Calculated properties

PET-OMAD-S (machine-learned potential) gives Mg4TeSe3 (P-43m, no. 215) a formation energy of -1.10 eV per atom.
PET-OMat-S (machine-learned potential) predicts that TiCoNiSi3 (R3m, no. 160) (remark: without LO-TO splitting) has a highest zone-center phonon of 339 cm⁻¹.